MnFe5Al6 (Cmmm) by r²SCAN → cell volume per atom 13.0 Å³/atom
(001) Rb3Li2SiAs3 surface (C2/m) by r²SCAN+rVV10 → E_vac − E_VBM (semilocal DFT) 1.64 eV, semilocal EA 0.01 eV
Zn2BeS3 (Cc) by r²SCAN+rVV10 → density 3.73 g/cm^3, E_compound − E_competing phases 12 meV/atom, energy of cohesion 3.80 eV atom⁻¹
MgCdP2S6 (C2), (001) surface by band alignment in G0W0 (on r²SCAN's bands) → IP (G0W0) 7.58 eV, E_vac − E_CBM (G0W0, most stable face) 3.58 eV
Hf8N (Pnnm), (140) surface by r²SCAN → surface energy per unit area 2.07 J/m^2
Li5Ga2SbSe8 (P-42m), (101) surface by r²SCAN+rVV10 (remark: perhaps lowered by a distortion) → surface energy per unit area 0.49 J/m^2
Gd2GeO5 (P2_1/c) by r²SCAN (remark: the magnetic order is undecided) → maximum local magnetic moment 6.86 μB, volume magnetization μ0M 0.00 T, energy by which FM order is favored over the best competing order -2 meV per magnetic atom
PbCdO2 (C2/c) by r²SCAN → cell volume per atom 17.0 Å³/atom
NaYZrSbBr (I4/mmm) by r²SCAN → calculated VBM–CBM gap 0.00 eV
Ni2SiP5 (C2/m), (010) surface, no spin by r²SCAN → surface energy per unit area 0.92 J/m^2
Ti15Ga5Sn4 (I4/mcm) by r²SCAN → cell volume per atom 17.4 Å³/atom
CaO by HSE06 with spin-orbit coupling where it matters, at 300 K → HSE06 electron DOS mass 1.28 m_e
Nb6O (C2/m), (131) surface by PBEsol → surface energy per unit area 2.32 J/m^2
(103) Magnéli phase Ti6O11 surface (P-1) by r²SCAN+U → E_ads(H2O) on a metal or metalloid ion -1.65 eV, E_ads(NH3) on a metal or metalloid ion -1.67 eV, ΔΔE_ads(H2O − NH3) at a metal/metalloid ion site 0.02 eV
CaNi5 (F-43m) by r²SCAN → maximum local magnetic moment 1.06 μB, volume magnetization μ0M 0.46 T, absolute DOS spin polarization at EF 73 %, energy by which FM order is favored over the best competing order 23 meV per magnetic atom
BaMg16Zn15Te32 (C2) by HSEsol → calculated VBM–CBM gap 2.41 eV